Simulation summary

Crystal & Method & Remark & Separation in the product of the sulfur and hydrogen atoms whose bond was cleaved [angstrom] & Mayer bond order between the formerly bonded S and H atoms in the product & Length of the newly formed Mo–S bond in the product [angstrom] & Mayer bond order between the newly bonded Mo and S atoms in the product & Length of the newly formed Mo–H bond in the product [angstrom] & Mayer bond order between the newly bonded Mo and H atoms in the product \\
\hline
the gas-phase oxidative addition MoCl4 + H2S → MoH(SH)Cl4 & ωB97X-D3(BJ) & a species has a lower, rearranged form; the bond is only partly broken in the product & 1.83 & 0.24 & 2.34 & 1.17 & 1.64 & 0.68 \\